Simulation summary

We ran DFT-LDA on gallium-doped Al0.67Sc0.33N, hexagonal BN-like polymorph with planarity enforced, 16.7% cation-site doping (epitaxially strained to the (0001) plane of the wurtzite phase at +2% biaxial strain, single Al24Sc16Ga8N48 SQS) (remark: not checked against measurements) and found that its a-axis lattice constant is 3.314 Å and its lattice parameter c is 4.408 Å.

We ran DFT-LDA on wurtzite AlN with Ca on 12.5% of the cation sites and Zr on 12.5% of the cation sites (stress-free, one quasi-random Al36Ca6Zr6N48 cell) (remark: not checked against measurements) and found that its a-axis lattice constant is 3.244 Å and its lattice parameter c is 5.023 Å.

We ran r2SCAN meta-GGA on polar o-ZrO2 with 3.12% of the cations replaced by Mg and 1.56% of the O sites left vacant as compensation (fully relaxed Zr31MgO63 supercell, one special quasi-random structure) (remark: not checked against measurements) and found that its a-axis lattice constant is 5.277 Å, its lattice parameter b is 5.070 Å and its lattice parameter c is 5.107 Å.

We ran DFT-LDA on wurtzite AlN with Be on 12.5% of the cation sites and Zr on 12.5% of the cation sites (stress-free, one quasi-random Al36Be6Zr6N48 cell) (remark: not checked against measurements) and found that its a-axis lattice constant is 3.141 Å and its lattice parameter c is 4.871 Å.

When beryllium-doped Zn0.67Mg0.33O, hexagonal BN-like polymorph with planarity enforced, 8.33% cation-site doping (fully relaxed Zn28Mg16Be4O48 supercell, one special quasi-random structure) is calculated with DFT (PBEsol) (remark: not checked against measurements), the a-axis lattice constant is 3.375 Å and the lattice parameter c is 4.414 Å.

When Er-doped zinc-blende GaN (4.17% of cations replaced) (fully relaxed Ga46Er2N48 supercell, one special quasi-random structure) is calculated with r2SCAN meta-GGA (remark: not checked against measurements), the a-axis lattice constant is 4.528 Å.

When polar o-Hf0.5Zr0.5O2 with 6.25% of the cations replaced by Gd and 1.56% of the O sites left vacant as compensation ((111) layer biaxially strained by +3%, one Hf15Zr15Gd2O63 quasirandom cell, no configurational averaging) is calculated with DFT (PBEsol) (remark: not checked against measurements), the a-axis lattice constant is 5.318 Å, the lattice parameter b is 5.122 Å and the lattice parameter c is 5.131 Å.

We ran r²SCAN+rVV10 on perovskite SrTiO3:Ba (3 Ba_Sr per 4 f.u.) (lowest arrangement found, (001) film clamped to the lattice of SrMoO3, space group Pm, pseudocubic axes a ≤ b) (remark: not checked against measurements; for one orientation of the dopants) and found that its a-axis lattice constant is 3.961 Å, its b is 3.961 Å, its c is 4.001 Å, its cell volume per formula unit is 62.77 Å³, its avg. ∠M–X–M (X = anion linking MX₆ octahedra) is 173.3 degrees and its greatest deviation of any interaxial angle from 90° is 0.1 degrees.